DFT results

- wurtzite AlN, tungsten-on-aluminum substitution, charge -1, spin 2, about Cs symmetry, nucleus: Al with 4 N at 1.83 to 1.90 Å, 3.32 Å from the atom with the most spin, mean of 2 alike: PBEsol on HSE06 geometries (remark: sensitive to the k-mesh) quadrupole coupling eQVzz/h of ²⁷Al -3.40 MHz, net spin on the atom (in its Voronoi cell) 0.028 electrons